Computed values

At the r2SCAN level, the P–Ti complex (P_C–Ti_Si) in 4H-SiC (4H polytype, charge +1, on the C site with 4 Si at 1.89 Å and the Si site with 4 C at 1.88 to 1.89 Å, atom: C with 3 Si at 1.85 to 1.88 Å and 1 Ti at 1.98 Å, 2.0 Å from the defect) shows a net Bader charge on C in the ground state of -2.47 e and a change in C Bader charge relative to the perfect crystal of 0.26 e.